First-principles data

orthorhombic Ba$_2$PdAu$_2$ [Cmcm]; r2SCAN; G: 16 GPa; modulus of elasticity: 43 GPa
rhombohedral YSc$_3$Se$_6$ [R3]; HSE06; theoretical electronic band gap: 2.20 eV
MgUO2Cl4 [C2/m]; r2SCAN+rVV10; bulk elastic modulus: 27 GPa
K2Bi2Ti3O10 [Aea2]; HSE06; theoretical minimum direct band gap: 4.18 eV